Crystal	Symmetry	System	Theory	Remark	Result	experiment
VLu₂PO₈	I4̄m2	-	WC	-	me* 1.69 m₀	-
NiSi	Pnma	same cell size and shape as PtSi	WC	-	DOS within ~0.2 eV of EF 0.335 states/eV per atom	-
In	I4/mmm	-	PET-OMAD-S (machine-learned potential)	doubtful: it relaxed to a cell whose proportions differ from the given one's by over 8%	GH 5.58 GPa; VRH Young's modulus 16.02 GPa; C11 55.00 GPa; C12 28.62 GPa; C13 41.47 GPa; C33 45.65 GPa	shear modulus 3.73 GPa (face-centred tetragonal), Young's modulus 10.8 GPa (annealed), C11 45.35 GPa (bct, single crystal, 300 K), C12 39.5 GPa (single crystal, 293 K), C13 41.51 GPa (bct, single crystal, 300 K), C33 44.4 GPa (single crystal, 293 K)
alpha-B	-	under biaxial strain of -3% in the (0001) plane	GW (G0W0 from PBE)	-	calculated Eg^dir 1.664 eV	B (amorphous): smallest direct gap 1.38 eV (film, from spectral dependence of imaginary permittivity, optical constants)